Calculated properties

| crystal | space group | case | theory | result |
|---|---|---|---|---|
| tetragonal sodium hexafluorotantalate | P4_2/mcm, #132 | [001], [110] shear strain component = +2.25% | DFT-HSE06 | average nearest-neighbour interatomic distance 1.961 Å; distance from sodium to the closest atom in its first coordination shell 2.359 Å; distance from sodium to the furthest atom in its first coordination sphere 2.372 Å |
| tetragonal MoRu2Ti | P4/mmm, #123 | ε_biax = -1.6% in the (100) plane | DFT-r2SCAN | volume per atom 14.3 Å3/atom |